Simulation summary

Task: estimate the r²SCAN result for the point defect V_Sn (q = 0) (site 1 of 2) in Sn3GeO8 (C222) (36-atom supercell).
Answer: average displacement of first-nearest-neighbor atoms away from the defect site 0.191 Å and maximum host-atom displacement 0.550 Å

Task: estimate the r²SCAN result for the point defect V_K (q = 0) in KBi2SbO6 (R3) (40-atom supercell).
Answer: average displacement of first-nearest-neighbor atoms away from the defect site -0.034 Å and maximum host-atom displacement 0.392 Å

Q: What does r²SCAN give for the point defect V_In (q = 0) in CoPdAu2In (P3m1) (30-atom supercell)?
A: The average displacement of first-nearest-neighbor atoms away from the defect site is -0.045 Å and the maximum host-atom displacement is 0.234 Å.

Q: What does r2SCAN+rVV10 give for the point defect V_Se (q = 0) in Bi3Te2Se (P-3m1) (36-atom supercell)?
A: The average displacement of first-nearest-neighbor atoms away from the defect site is -0.108 Å and the maximum host-atom displacement is 0.167 Å.